First-principles data

crystal; space group; system; theory; remark; ⁵⁹Co nuclear quadrupole coupling constant [MHz]
monoclinic hafnium oxide; P2_1/c; cobalt replacing hafnium, charge 0, spin 5/2, about C1 symmetry, nucleus: Co with 6 O at 1.85 to 2.14 Å, part of the defect and with the most spin; PBEsol on HSE06 geometries; "not checked against measurements; a lower, rearranged state exists"; 54.5